- amorphous phase of In-Ga-Zn-O with 2:3:1 cation stoichiometry, H atom (neighbours Zn at 1.65 Å (which has 3 O), Zn at 1.68 Å (3 O); nearest O at 2.54 and 2.79 Å) at an O vacancy holding one H (charge +1; as H on metal; the missing O was bonded to 1 In, 1 Ga and 2 Zn; nearest metals Zn at 1.9 Å, Zn at 2.0 Å, Ga at 2.1 Å, In at 2.4 Å and In at 3.3 Å): HSE06 on r²SCAN geometries (remark: such values missed their lab check, which had only other elements; a learned potential made the glass; the sign means little, as η is near 1) ²H quadrupolar coupling constant (C_Q) -0.043 MHz, asymmetry parameter η of the electric field gradient tensor 0.95
- a-In-Zn-O (cation ratio In:Zn = 1:5), H atom (neighbours Zn at 1.71 Å (which has 3 O), Zn at 1.80 Å (2 O), Zn at 1.86 Å (3 O); nearest O at 2.71 and 2.73 Å) at an O vacancy holding two H (charge 0; as two H on metals; the missing O was bonded to 4 Zn; nearest metals Zn at 1.7 Å, Zn at 2.0 Å, Zn at 2.1 Å, Zn at 2.6 Å and In at 3.1 Å): HSE06 on r²SCAN geometries (remark: such values missed their lab check, which had only other elements; a learned potential made the glass) ²H quadrupolar coupling constant (C_Q) -0.043 MHz, asymmetry parameter η of the electric field gradient tensor 0.70
- a-In-Zn-O (cation ratio In:Zn = 1:1), H atom (of a hydroxyl; nearest O at 1.010 and 1.53 Å; its O has In at 2.07 Å (which has 5 O), In at 2.30 Å (6 O), In at 2.47 Å (6 O)) at interstitial H (charge +1; as a hydroxyl; nearest metals In at 2.6 Å, Zn at 2.6 Å, In at 2.6 Å, In at 2.7 Å and In at 3.2 Å): r2SCAN meta-GGA (remark: such values missed their lab check, which had only other elements; a learned potential made the glass) ²H quadrupolar coupling constant (C_Q) 0.165 MHz, asymmetry parameter η of the electric field gradient tensor 0.10
- amorphous phase of In-Ga-Zn-O with 5:1:3 cation stoichiometry, H atom (of a hydroxyl; nearest O at 1.008 and 1.62 Å; its O has In at 2.11 Å (which has 6 O), Zn at 2.13 Å (5 O)) at interstitial H (charge +1; as a hydroxyl; nearest metals In at 2.5 Å, In at 2.6 Å, Zn at 2.6 Å, In at 2.7 Å and Zn at 2.7 Å): LAK on r²SCAN geometries (remark: such values missed their lab check, which had only other elements; a learned potential made the glass) ²H quadrupolar coupling constant (C_Q) 0.170 MHz, asymmetry parameter η of the electric field gradient tensor 0.01
- amorphous phase of In-Ga-Zn-O with 1:4:1 cation stoichiometry, H atom (of a hydroxyl; nearest O at 1.022 and 1.52 Å; its O has Ga at 1.91 Å (which has 5 O), In at 2.22 Å (5 O), Ga at 2.30 Å (5 O)) at interstitial H (charge +1; as a hydroxyl; nearest metals Ga at 2.3 Å, In at 2.5 Å, In at 2.5 Å, Ga at 2.6 Å and Ga at 2.8 Å): r2SCAN meta-GGA (remark: such values missed their lab check, which had only other elements; a learned potential made the glass) ²H quadrupolar coupling constant (C_Q) 0.143 MHz, asymmetry parameter η of the electric field gradient tensor 0.13
- a-In-Zn-O (cation ratio In:Zn = 1:3), H atom (of a hydroxyl; nearest O at 0.967 and 2.06 Å; its O has Zn at 1.92 Å (which has 4 O), Zn at 2.13 Å (4 O)) at interstitial H (charge -1; as a hydroxyl; nearest metals Zn at 2.5 Å, Zn at 2.6 Å, Zn at 2.7 Å, Zn at 2.7 Å and In at 2.9 Å): HSE06 on r²SCAN geometries (remark: such values missed their lab check, which had only other elements; a learned potential made the glass; it may ionize in a larger cell; metals trap two of the electrons, and in HSE06 such forms are almost never as stable as charge +1; includes a lasting rearrangement of the glass) ²H quadrupolar coupling constant (C_Q) 0.289 MHz, asymmetry parameter η of the electric field gradient tensor 0.04
- amorphous In-Ga-Zn oxide (In:Ga:Zn = 1:3:6), H atom (neighbours Zn at 1.65 Å (which has 3 O), Zn at 1.66 Å (3 O); nearest O at 2.59 and 2.65 Å) at an O vacancy holding one H (charge -1; as H on metal; the missing O was bonded to 1 In, 1 Ga and 2 Zn; nearest metals Zn at 1.9 Å, Zn at 2.0 Å, Ga at 2.0 Å, In at 2.2 Å and Zn at 2.8 Å): HSE06 on r²SCAN geometries (remark: such values missed their lab check, which had only other elements; a learned potential made the glass; it may ionize in a larger cell; metals trap two of the electrons, and in HSE06 such forms are almost never as stable as charge +1) ²H quadrupolar coupling constant (C_Q) 0.092 MHz, asymmetry parameter η of the electric field gradient tensor 0.10
- amorphous In2O3, H atom (neighbours In at 1.89 Å (which has 5 O), In at 2.13 Å (4 O); nearest O at 2.49 and 2.53 Å; H at 1.60 Å) at two interstitial H from a split H2 (charge 0; as one H on metal and a hydroxyl; the metals nearest to either H are In at 1.9 Å, In at 2.1 Å, In at 2.6 Å, In at 2.6 Å and In at 3.1 Å): HSE06 on r²SCAN geometries (remark: such values missed their lab check, which had only other elements; a learned potential made the glass; includes a lasting rearrangement of the glass; the sign means little, as η is near 1) ²H quadrupolar coupling constant (C_Q) -0.030 MHz, asymmetry parameter η of the electric field gradient tensor 0.94